Calculations on the ligand transfer F* + SiHCl(CH3)2 → Cl* + SiHF(CH3)2, which hands Cl to a top Al atom (originally bonded to 2 O and 2 F) on fluorinated α-Al2O3 (0001) surface with an F coverage of 10.2 nm⁻² (lateral cell area of 1.37 nm²) with HSE06-D3(BJ)//r²SCAN+rVV10 (remark: r2SCAN+rVV10 missed its lab check on barriers; the starting site has a lower form) yield an activation barrier (from the adsorbed state) of 0.48 eV, a transition-state energy (relative to the separated reactants) of -0.29 eV, a reverse barrier (from the adsorbed products) of 0.59 eV and an overall barrier (largest rise from any state to a later one, desorption included) of 0.66 eV. With rev-vdW-DF2//r²SCAN+rVV10, we obtain for the etch step (*O)SiF3 + CF2(g) → SiF3-CF2-*O (CF2 inserting into the Si-O back bond; once the site has reacted with 2 HF) on F-terminated α-cristobalite SiO2(101) (4.9 F nm⁻²) (periodic slab with a lateral area of 1.63 nm²) (remark: r2SCAN+rVV10 missed its lab check on barriers) an activation barrier (from the adsorbed state) of 0.78 eV, a transition-state energy (relative to the separated reactants) of 0.33 eV and a reverse barrier of 1.32 eV.